DFT results

With optB86b-vdW, we obtain for a substitutional gallium impurity at the tin site in Ti-Sn compound Ti3Sn (Pm-3m, no. 221) (1 in 8) (remark: doubtful: it includes the strain energy of another functional's geometry) a substitution energy of -0.10 eV. Calculations on a substitutional arsenic impurity at the sulfur site (4-fold site) in AgBS2 (R3c, no. 161) (1 in 12) with r²SCAN yield a substitution energy of 2.09 eV. With r²SCAN, we obtain for a substitutional tantalum impurity at the zinc site in hexagonal ZnSe (1 in 24) (remark: doubtful: the moment doesn't fit the electron count, so bands are partly filled on this k-mesh) a net spin moment of the cell of 2.75 μB and a largest spin moment on one atom of 1.475 μB. Calculations on NiZn2Al6 (P-62m) with r²SCAN yield a volume of 15.0 Å³/atom. With HSE, we obtain for a substitutional hafnium impurity at the titanium site in Ti-Ta-Co-Cu compound TiTaCo3Cu (R3m, no. 160) (1 in 4) (remark: doubtful: the cells may differ in a second way, such as a distortion that only some of them made, so their differences needn't come from the stated change) a density of states within about 0.4 eV of the Fermi level of 0.577 states/eV per atom. Calculations on a neutral Li vacancy in tavorite LiFeSO4F (P-1) (32-atom cell, from the pure elements) with GGA-PBEsol yield a formation energy of 2.20 eV. Calculations on a (110) slab of scandium indium gallium nitride Sc2In2GaN5 (C2/m, no. 12) (12.1 Å film) with HISS (remark: doubtful: it includes the strain energy of another functional's geometry) yield a surface energy of 2.25 J/m2. With GAM, we obtain for the Zr-Sn compound Zr2Sn (I4/mmm, no. 139) (remark: doubtful: the average over energy may be far from the value at the Fermi level itself, and can even change the other way) a density of states within about 0.4 eV of the Fermi level of 0.852 states/eV per atom. Calculations on a (100) slab of Ga-Al compound Ga7Al3 (C2/m, no. 12) (22.2 Å film) with HSE yield a calculated band gap of 0.00 eV. With HSE, we obtain for the beryllium phosphide BeP2 (C2/c, no. 15) a lattice constant a of 10.01 Å, a lattice constant b of 10.01 Å and a lattice constant c of 7.906 Å. With PBEsol+DMFT, we obtain for the Rh-Co compound Rh3Co5 (I-4m2, no. 119) a largest lasting moment of a d shell in the paramagnet of 1.000 μB, a largest instantaneous moment of a d shell of 1.734 μB and a mass enhancement of the quasiparticles of 2.297. Calculations on Pd substituting for Pt (site 2 of 2) in Pt2Al (Pnma) (12.5% Pd) with r²SCAN+SOC yield a density of states within about 0.4 eV of the Fermi level of 0.352 states/eV per atom. Calculations on the (110) surface of Fe2Pd8Sb (C2/m) (7.6 Å film) with GGA-PBEsol yield a work function of 4.63 eV. With PET-MAD-S 1.6 (machine-learned potential), we obtain for the Zr-Sc-Pt-Zn compound ZrSc7Pt4Zn2 (C2/m, no. 12) (close pair) an interaction energy of the pair (negative for attraction) of 0.003 eV. Calculations on the calcium lead telluride Ca4PbTe5 (I4/mmm, no. 139) with GGA-PBEsol yield a mean electron effective mass of 0.15 m_e. With HSE, we obtain for the neutral rubidium vacancy in Rb2CN2 (C2/m, no. 12) (35-atom cell) a calculated widest gap near the Fermi level of 3.838 eV, a calculated gap between filled and empty levels of 0.000 eV, a net spin moment of the cell of 1 μB and a largest spin moment on one atom of 0.046 μB. Calculations on a substitutional sulfur impurity at the fluorine site (next to 1 Al) in sodium magnesium aluminum fluoride Na2MgAlF7 (Imma, no. 74) (1 in 28) with GGA-PBEsol yield a net spin moment of the cell of 1 μB and a largest spin moment on one atom of 0.607 μB. Calculations on the (0001) surface of Ag3Te (P63/mmc) (4.7 Å film) with HSE (remark: doubtful: it includes the strain energy of another functional's geometry) yield a surface energy of 0.53 J/m2. With PET-OMat-S (machine-learned potential), we obtain for a neutral nitrogen antisite on the chlorine site in CuH3NCl (I213, no. 199) (48-atom cell, from the pure elements) a formation energy of 5.63 eV. With PBEsol+DMFT, we obtain for the neutral sulfur vacancy (site 2 of 8) in tungsten molybdenum vanadium sulfide WMo2VS8 (P3m1, no. 156) (36-atom cell) a largest lasting moment of a d shell in the paramagnet of 0.679 μB and a largest instantaneous moment of a d shell of 1.876 μB. With GFN1-xTB (tight binding), we obtain for Sb substituting for Se (site 1 of 4) in Ti2NbMoSe8 (P1) (1 in 32) a density of states within about 0.4 eV of the Fermi level of 1.189 states/eV per atom. Calculations on Nb4Co5Ni3 (Pm) with r²SCAN (remark: doubtful: it includes the strain energy of another functional's geometry) yield an energy of mixing from NbCo2 and NbNi2 in the P63/mmc structure of 36.07 meV/atom. Calculations on the (111) surface of Rb2PdF6 (Fm-3m) (19.8 Å film) with r²SCAN+D3(BJ)-ATM yield a surface energy of 0.19 J/m2. With GGA-PBEsol, we obtain for the barium thallium antimonide BaTlSb (P63mc, no. 186) a bulk modulus of 31 GPa. Calculations on the neutral zinc vacancy in Zr-Pd-Zn compound Zr3PdZn2 (P4/mmm, no. 123) (24-atom cell, from the pure elements) with GGA-PBEsol yield a formation energy of 1.60 eV. Calculations on a substitutional tellurium impurity at the selenium site (6-fold site) in scandium zirconium selenide Sc6ZrSe8 (I4/mmm, no. 139) (1 in 16) with GGA-PBEsol yield a substitution energy of 1.41 eV. Calculations on a neutral C vacancy in PbC2N2S2 (C2/c) (28-atom cell, from the pure elements) with r²SCAN+rVV10 yield a formation energy of 1.80 eV. With PET-OMAD-S (machine-learned potential), we obtain for the neutral phosphorus vacancy in barium scandium phosphide Ba2ScP2 (C2/c, no. 15) (30-atom cell, from the pure elements) a formation energy of 3.47 eV. With vdW-DF3-opt1, we obtain for the strontium copper oxide Sr2Cu3O5 (Cmmm, no. 65) a density of states within about 0.4 eV of the Fermi level of 0.261 states/eV per atom. Calculations on a (010) slab of Cd3MgSSe3 (Cm, no. 8) (6.4 Å film) with HSE yield an electron affinity of 3.57 eV. With DFT-LDA, we obtain for a (110) slab of Hf-Ti-Cu compound HfTiCu (P4/nmm, no. 129) (4.3 Å film) a work function of 3.67 eV. With r²SCAN, we obtain for the tin selenide Sn6Se5 (C2/m, no. 12) a volume of 27.5 Å³/atom.